DFT results

[HSE06@PBE] InS, nanosheet: calculated Eg = 2.48 eV
[rev-vdW-DF2] NbSe2Te2W (P3m1), under biaxial strain of +3% in the (0001) plane, other dimensions fixed: calculated Eg = 0.00 eV